ωB97M-V//ωB97X-D3(BJ) gives the gas-phase dissociation MoCpF2 → MoF2 + Cp (remark: not checked against measurements; a ground state's spin is unsure) a bond dissociation energy D_0 of 3.57 eV. ωB97M-V//ωB97X-D3(BJ) predicts that Br atom loss from gaseous CaBr₂ to form CaBr (remark: not checked against measurements) has a bond dissociation energy D_0 of 4.37 eV. CCSD(T)//ωB97X-D3(BJ) predicts that the gas-phase dissociation SiF(OEt) → Si(OEt) + F (remark: not checked against measurements) has a bond dissociation energy D_0 of 6.51 eV. PBE0-D3(BJ)//ωB97X-D3(BJ) gives the gas-phase dissociation YCl3(OMe2) → YCl2(OMe2) + Cl (remark: not checked against measurements) a bond dissociation energy D_0 of 5.55 eV. r²SCAN-D4//ωB97X-D3(BJ) gives F atom loss from gaseous AlFCl to form AlCl (remark: not checked against measurements) a bond dissociation energy D_0 of 4.91 eV. B2GP-PLYP-D3(BJ)//ωB97X-D3(BJ) gives the gas-phase dissociation CF3C≡CH → CF3 + C2H (parent molecule: 3,3,3-trifluoropropyne) (remark: not checked against measurements) a bond dissociation energy D_0 of 5.39 eV. CCSD(T)//ωB97X-D3(BJ) gives H atom loss from gaseous SiH₂FBr to form SiHFBr (remark: not checked against measurements) a bond dissociation energy D_0 of 3.97 eV. CCSD(T)//ωB97X-D3(BJ) predicts that Br atom loss from gaseous PF₂Br to form PF₂ (remark: not checked against measurements) has a bond dissociation energy D_0 of 2.93 eV. CCSD(T)//ωB97X-D3(BJ) gives Br atom loss from gaseous SeOBr₂ to form SeOBr (remark: not checked against measurements) a bond dissociation energy D_0 of 1.66 eV. r²SCAN-D4//ωB97X-D3(BJ) predicts that O atom loss from gaseous SnOI to form SnI (remark: not checked against measurements) has a bond dissociation energy D_0 of 3.56 eV. r²SCAN-D4//ωB97X-D3(BJ) gives H atom loss from gaseous SiH₂Br to form SiHBr (remark: not checked against measurements) a bond dissociation energy D_0 of 2.73 eV. PBE0-D3(BJ)//ωB97X-D3(BJ) predicts that H atom loss from gaseous InH₂Br to form InHBr (remark: not checked against measurements) has a bond dissociation energy D_0 of 2.77 eV. r²SCAN-D4//ωB97X-D3(BJ) predicts that the gas-phase dissociation SnMe2F → SnMeF + CH3 (remark: not checked against measurements) has a bond dissociation energy D_0 of 1.27 eV. PBE0-D3(BJ)//ωB97X-D3(BJ) predicts that Cl atom loss from gaseous SiClI₃ to form SiI₃ (remark: not checked against measurements) has a bond dissociation energy D_0 of 4.18 eV. PBE0-D3(BJ)//ωB97X-D3(BJ) gives the gas-phase dissociation TaCl3(OEt) → TaCl2(OEt) + Cl (remark: not checked against measurements) a bond dissociation energy D_0 of 4.36 eV. r²SCAN-D4//ωB97X-D3(BJ) predicts that the gas-phase dissociation GaCl(NMe2)2 → GaCl(NMe2) + NMe2 (remark: not checked against measurements) has a bond dissociation energy D_0 of 2.82 eV. B2GP-PLYP-D3(BJ)//ωB97X-D3(BJ) gives the gas-phase dissociation Se(SMe)2 → Se(SMe) + SMe (remark: not checked against measurements) a bond dissociation energy D_0 of 2.08 eV. ωB97M-V//ωB97X-D3(BJ) gives the gas-phase dissociation CH2FI → CHFI + H (remark: not checked against measurements) a bond dissociation energy D_0 of 4.20 eV. r²SCAN-D4//ωB97X-D3(BJ) predicts that the gas-phase dissociation HfMeF → HfMe + F (remark: not checked against measurements; the spin-orbit correction may lower a closed shell slightly too much) has a bond dissociation energy D_0 of 6.95 eV. ωB97M-V//ωB97X-D3(BJ) predicts that vapor-phase B(SiCl₃)Cl₂ splitting into neutral BCl₂ and SiCl₃ fragments (remark: not checked against measurements) has a bond dissociation energy D_0 of 3.82 eV. PBE0-D3(BJ)//ωB97X-D3(BJ) gives the gas-phase dissociation NbH2 → NbH + H (remark: not checked against measurements) a bond dissociation energy D_0 of 2.57 eV. r²SCAN-D4//ωB97X-D3(BJ) gives vapor-phase Ni(CO)₃(PF₃) splitting into neutral Ni(CO)₂(PF₃) and CO fragments (remark: not checked against measurements) a bond dissociation energy D_0 of 1.55 eV. B2GP-PLYP-D3(BJ)//ωB97X-D3(BJ) predicts that the gas-phase dissociation GeMe3(OSiMe3) → GeMe3 + OSiMe3 (remark: not checked against measurements) has a bond dissociation energy D_0 of 4.91 eV. r²SCAN-D4//ωB97X-D3(BJ) predicts that the gas-phase dissociation LaH(OMe)2 → La(OMe)2 + H (remark: not checked against measurements) has a bond dissociation energy D_0 of 2.67 eV.